According to r2SCAN+rVV10, the reaction O-Hf(OEt)3* + H2O → O-Hf(OH)(OEt)2* + EtOH (co-reactant's ligand exchange; following O-H* + Hf(OEt)4 → O-Hf(OEt)3* + EtOH; the grafted Hf is bonded to one O and one OH of the surface) on hydroxylated α-cristobalite SiO2(101) with 4.9 single silanols per nm² (1.63 nm² surface cell) has a ΔZPE‡ (transition state minus adsorbed state) of -0.10 eV, a difference in zero-point energy between the transition state and the separated reactants of 0.02 eV, a ZPE correction to the adsorption energy of the unreacted adsorbed state of 0.12 eV and a change in zero-point energy from the separated reactants to the separated products of 0.05 eV. According to r2SCAN+rVV10, the reaction GeH4(g) → GeH3* + H* (dissociative adsorption) at two bonded surface atoms (bare Ge and bare Ge) on otherwise H-terminated Si(110) (1.25 nm² surface cell) has a ΔZPE‡ (transition state minus adsorbed state) of -0.03 eV, a difference in zero-point energy between the transition state and the separated reactants of -0.01 eV, a ZPE correction to the adsorption energy of the unreacted adsorbed state of 0.03 eV and a ΔE_ZPE of the product state, referenced to the separated reactants of 0.05 eV.